Calculated properties

We ran r2SCAN meta-GGA on Cr2FeZnN in P4/mmm and found that its V_zz(Cr) is -6.11 ×10²¹ V/m², its quadrupole asymmetry parameter for chromium is 0.69, its size of the Cr NMR quadrupolar coupling C_Q is 22.2 MHz, its highest nuclear quadrupole resonance frequency of chromium is 11.9 MHz, its V_zz(Fe) is -3.76 ×10²¹ V/m² and its quadrupole asymmetry parameter for iron is 0.00.
When RbK2AcI6 in R3 is calculated with r2SCAN+rVV10, the V_zz(Rb) is 1.48 ×10²¹ V/m², the quadrupole asymmetry parameter for rubidium is 0.00, the size of the Rb NMR quadrupolar coupling C_Q is 4.78 MHz, the highest nuclear quadrupole resonance frequency of rubidium is 2.39 MHz, the V_zz(Ac) is -1.19 ×10²¹ V/m² and the quadrupole asymmetry parameter for actinium is 0.00.
We ran r2SCAN meta-GGA on LiSrAuS2 in P2/c and found that its V_zz(Li) is -0.111 ×10²¹ V/m², its quadrupole asymmetry parameter for lithium is 0.35, its size of the Li NMR quadrupolar coupling C_Q is 0.108 MHz, its highest nuclear quadrupole resonance frequency of lithium is 0.055 MHz, its V_zz(Sr) is 2.77 ×10²¹ V/m² and its quadrupole asymmetry parameter for strontium is 0.37.
We ran r2SCAN meta-GGA on Co2 In9 K1 in P6/mmm, #191 and found that its V_zz(K) is -0.19 ×10²¹ V/m², its quadrupole asymmetry parameter for potassium is 0.00, its size of the K NMR quadrupolar coupling C_Q is 0.276 MHz, its highest nuclear quadrupole resonance frequency of potassium is 0.138 MHz, its V_zz(Co) is 0.55 ×10²¹ V/m² and its quadrupole asymmetry parameter for cobalt is 0.00.
When S4 Sc2 Zn1 in Fd-3m, #227 is calculated with r2SCAN meta-GGA, the V_zz(Zn) is 0.00 ×10²¹ V/m², the V_zz(Sc) is 0.68 ×10²¹ V/m², the quadrupole asymmetry parameter for scandium is 0.00, the size of the Sc NMR quadrupolar coupling C_Q is 3.62 MHz, the highest nuclear quadrupole resonance frequency of scandium is 0.775 MHz and the V_zz(S) is 5.50 ×10²¹ V/m².
When As1 Ba1 Ir1 in P2_13, #198 is calculated with r2SCAN+rVV10, the V_zz(Ba) is -4.72 ×10²¹ V/m², the quadrupole asymmetry parameter for barium is 0.00, the size of the Ba NMR quadrupolar coupling C_Q is 26.9 MHz, the highest nuclear quadrupole resonance frequency of barium is 13.5 MHz, the V_zz(As) is 7.07 ×10²¹ V/m² and the quadrupole asymmetry parameter for arsenic is 0.00.
We ran r2SCAN meta-GGA on F4 Na2 Pb1 in Fd-3m, #227 and found that its V_zz(F) is 2.68 ×10²¹ V/m² and its quadrupole asymmetry parameter for fluorine is 0.00.
We ran r2SCAN+rVV10 on CsTl2ZnBr5 in I4/mcm and found that its V_zz(Zn) is -1.44 ×10²¹ V/m², its quadrupole asymmetry parameter for zinc is 0.00, its size of the Zn NMR quadrupolar coupling C_Q is 4.24 MHz and its highest nuclear quadrupole resonance frequency of zinc is 1.27 MHz.
When Bi4 S9 Sb2 in C2/c, #15 is calculated with r2SCAN+rVV10, the V_zz(Sb) is -18.8 ×10²¹ V/m², the quadrupole asymmetry parameter for antimony is 0.30, the size of the Sb NMR quadrupolar coupling C_Q is 246 MHz and the highest nuclear quadrupole resonance frequency of antimony is 72.6 MHz.
When La1 Mg5 in P6/mmm, #191 is calculated with r2SCAN meta-GGA, the V_zz(La) is -1.83 ×10²¹ V/m², the quadrupole asymmetry parameter for lanthanum is 0.00, the size of the La NMR quadrupolar coupling C_Q is 9.14 MHz and the highest nuclear quadrupole resonance frequency of lanthanum is 1.96 MHz.
When Rh1 Te3 Y4 in P2/c, #13 is calculated with r2SCAN+rVV10, the V_zz(Rh) is -3.21 ×10²¹ V/m² and the quadrupole asymmetry parameter for rhodium is 0.08.
When Ba2MgPd4Ge3 in P-4m2 is calculated with r2SCAN meta-GGA, the V_zz(Ba) is -3.66 ×10²¹ V/m², the quadrupole asymmetry parameter for barium is 0.38, the size of the Ba NMR quadrupolar coupling C_Q is 20.9 MHz, the highest nuclear quadrupole resonance frequency of barium is 10.7 MHz, the V_zz(Mg) is 1.01 ×10²¹ V/m² and the quadrupole asymmetry parameter for magnesium is 0.00.
When Co1 Ga1 Sn1 in C2/m, #12 is calculated with r2SCAN meta-GGA, the V_zz(Co) is 6.52 ×10²¹ V/m², the quadrupole asymmetry parameter for cobalt is 0.30, the size of the Co NMR quadrupolar coupling C_Q is 66.2 MHz, the highest nuclear quadrupole resonance frequency of cobalt is 14.1 MHz, the V_zz(Ga) is -4.77 ×10²¹ V/m² and the quadrupole asymmetry parameter for gallium is 0.55.
When Ir1 Nb3 Rh2 in P4/mmm, #123 is calculated with r2SCAN meta-GGA, the V_zz(Rh) is 4.27 ×10²¹ V/m² and the quadrupole asymmetry parameter for rhodium is 0.00.
When Fe1 Ge2 Ni1 Yb1 in I-4m2, #119 is calculated with r2SCAN meta-GGA, the V_zz(Ge) is 7.78 ×10²¹ V/m², the quadrupole asymmetry parameter for germanium is 0.76, the size of the Ge NMR quadrupolar coupling C_Q is 36.9 MHz and the highest nuclear quadrupole resonance frequency of germanium is 5.85 MHz.
We ran r2SCAN+rVV10 on Be1 Br4 Tl2 in P2_1/m, #11 and found that its V_zz(Be) is 0.05 ×10²¹ V/m², its quadrupole asymmetry parameter for beryllium is 0.20, its size of the Be NMR quadrupolar coupling C_Q is 0.064 MHz and its highest nuclear quadrupole resonance frequency of beryllium is 0.032 MHz.
When F12 Ni1 Rh3 Tl2 in R-3m, #166 is calculated with r2SCAN+U, the V_zz(Tl) is 0.10 ×10²¹ V/m², the quadrupole asymmetry parameter for thallium is 0.00, the V_zz(Ni) is 0.66 ×10²¹ V/m², the quadrupole asymmetry parameter for nickel is 0.00, the size of the Ni NMR quadrupolar coupling C_Q is 2.58 MHz and the highest nuclear quadrupole resonance frequency of nickel is 1.29 MHz.
We ran r2SCAN meta-GGA on Mg3 Mo1 O6 in R-3, #148 and found that its V_zz(Mg) is 1.38 ×10²¹ V/m², its quadrupole asymmetry parameter for magnesium is 0.77, its size of the Mg NMR quadrupolar coupling C_Q is 6.66 MHz and its highest nuclear quadrupole resonance frequency of magnesium is 1.83 MHz.
We ran r2SCAN+U on Cr1 Ge1 O6 Rh1 in P4_2nm, #102 and found that its V_zz(Cr) is -4.80 ×10²¹ V/m², its quadrupole asymmetry parameter for chromium is 0.18, its size of the Cr NMR quadrupolar coupling C_Q is 17.4 MHz, its highest nuclear quadrupole resonance frequency of chromium is 8.76 MHz, its V_zz(Rh) is 8.79 ×10²¹ V/m² and its quadrupole asymmetry parameter for rhodium is 0.84.
When C38H20N4O2 in P-1, #2 is calculated with r2SCAN+rVV10, the V_zz(O) is 16.7 ×10²¹ V/m², the quadrupole asymmetry parameter for oxygen is 0.47, the size of the O NMR quadrupolar coupling C_Q is 10.3 MHz and the highest nuclear quadrupole resonance frequency of oxygen is 2.98 MHz.
When Hf1 Rh1 Si2 in Cmcm, #63 is calculated with r2SCAN meta-GGA, the V_zz(Hf) is 13.1 ×10²¹ V/m², the quadrupole asymmetry parameter for hafnium is 0.60, the size of the Hf NMR quadrupolar coupling C_Q is 1066 MHz, the highest nuclear quadrupole resonance frequency of hafnium is 220 MHz, the V_zz(Rh) is 5.03 ×10²¹ V/m² and the quadrupole asymmetry parameter for rhodium is 0.68.
When scheelite-type NaLaMo2O8 in I-4, #82 is calculated with r2SCAN meta-GGA, the V_zz(Na) is -0.33 ×10²¹ V/m², the quadrupole asymmetry parameter for sodium is 0.00, the size of the Na NMR quadrupolar coupling C_Q is 0.821 MHz, the highest nuclear quadrupole resonance frequency of sodium is 0.411 MHz, the V_zz(La) is -7.51 ×10²¹ V/m² and the quadrupole asymmetry parameter for lanthanum is 0.00.
We ran r2SCAN meta-GGA on Mn2Rh3Ir3 in Pmmm and found that its V_zz(Mn) is -1.02 ×10²¹ V/m², its quadrupole asymmetry parameter for manganese is 0.63, its size of the Mn NMR quadrupolar coupling C_Q is 8.12 MHz and its highest nuclear quadrupole resonance frequency of manganese is 2.28 MHz.
We ran r2SCAN meta-GGA on Pt2 Rh1 Zn3 Zr3 in P-62m, #189 and found that its V_zz(Zr) is -3.52 ×10²¹ V/m², its quadrupole asymmetry parameter for zirconium is 0.45, its size of the Zr NMR quadrupolar coupling C_Q is 15.0 MHz, its highest nuclear quadrupole resonance frequency of zirconium is 4.33 MHz, its V_zz(Rh) is 7.63 ×10²¹ V/m² and its quadrupole asymmetry parameter for rhodium is 0.00.
We ran r2SCAN meta-GGA on Ba4SrIn6 in P-6m2 and found that its V_zz(Sr) is -3.55 ×10²¹ V/m², its quadrupole asymmetry parameter for strontium is 0.00, its size of the Sr NMR quadrupolar coupling C_Q is 26.1 MHz and its highest nuclear quadrupole resonance frequency of strontium is 4.36 MHz.
We ran r2SCAN meta-GGA on PdPt2Ge4 in C2/m and found that its V_zz(Pd) is -4.38 ×10²¹ V/m², its quadrupole asymmetry parameter for palladium is 0.94, its size of the Pd NMR quadrupolar coupling C_Q is 69.8 MHz and its highest nuclear quadrupole resonance frequency of palladium is 18.7 MHz.
We ran r2SCAN meta-GGA on Ca5 Mg1 Zn6 in Immm, #71 and found that its V_zz(Mg) is 0.24 ×10²¹ V/m², its quadrupole asymmetry parameter for magnesium is 0.12, its size of the Mg NMR quadrupolar coupling C_Q is 1.15 MHz and its highest nuclear quadrupole resonance frequency of magnesium is 0.343 MHz.
We ran r2SCAN meta-GGA on Sn1 Ti6 Zn5 in Cmmm, #65 and found that its V_zz(Sn) is -13.3 ×10²¹ V/m² and its quadrupole asymmetry parameter for tin is 0.04.
When Ho7Co4InGe12 in P4/m is calculated with r2SCAN meta-GGA, the V_zz(Co) is 3.42 ×10²¹ V/m², the quadrupole asymmetry parameter for cobalt is 0.39, the size of the Co NMR quadrupolar coupling C_Q is 34.8 MHz, the highest nuclear quadrupole resonance frequency of cobalt is 7.34 MHz, the V_zz(In) is -10.6 ×10²¹ V/m² and the quadrupole asymmetry parameter for indium is 0.00.
We ran r2SCAN meta-GGA on Au1 Cu2 Sc4 Zn1 in R-3m, #166 and found that its V_zz(Cu) is 0.55 ×10²¹ V/m², its quadrupole asymmetry parameter for copper is 0.00, its size of the Cu NMR quadrupolar coupling C_Q is 2.93 MHz, its highest nuclear quadrupole resonance frequency of copper is 1.46 MHz, its V_zz(Zn) is -0.65 ×10²¹ V/m² and its quadrupole asymmetry parameter for zinc is 0.00.
We ran r2SCAN+rVV10 on Al2 Cu1 I1 Se3 in Cm, #8 and found that its V_zz(Cu) is 2.33 ×10²¹ V/m², its quadrupole asymmetry parameter for copper is 0.58, its size of the Cu NMR quadrupolar coupling C_Q is 12.4 MHz, its highest nuclear quadrupole resonance frequency of copper is 6.53 MHz, its V_zz(I) is 41.9 ×10²¹ V/m² and its quadrupole asymmetry parameter for iodine is 0.88.
When C1 Ca1 Fe2 Ga2 in P4/mmm, #123 is calculated with r2SCAN meta-GGA, the V_zz(Ga) is -2.24 ×10²¹ V/m², the quadrupole asymmetry parameter for gallium is 0.10, the size of the Ga NMR quadrupolar coupling C_Q is 9.28 MHz, the highest nuclear quadrupole resonance frequency of gallium is 4.65 MHz, the V_zz(C) is 3.23 ×10²¹ V/m² and the quadrupole asymmetry parameter for carbon is 0.04.